## CsPbBr3 (space group R-3c), +1.5% biaxial strain in the (0001) plane
ωB97X results
computed band gap: 6.6 eV

## 27R-SiC, (0001) in-plane biaxial strain of +1.6%
TASK results
computed band gap: 2.6 eV
expt.: unstrained SiC (8H, P63mc): band gap = 2.86 eV (indirect, exciton gap)

## Cd1 Mg2 O4 Zn1 (space group #160), uniaxially strained by +3% along [0001]
HSE06 hybrid DFT results
computed band gap: 2.9 eV

## Mg6 Ni1 Pd4 Pt1 (space group #139), uniaxially strained by -0.8% along [001]
r2SCAN+SOC results
computed band gap: 0.0 eV

## O6 Ta1 Y1 Zr1 (space group #102)
r2SCAN+rVV10 results
computed band gap: 3.8 eV

## Cr2 Mn1 Mo3 V6 (space group #65), uniaxially strained by +2.4% along [010]
HSE12s+SOC results
computed band gap: 0.0 eV

## Ag2 La1 Y1 (space group #225)
MS-B86bl results
computed band gap: 0.0 eV

## Cu2 In1 Mg3 (space group #123)
WC results
computed band gap: 0.0 eV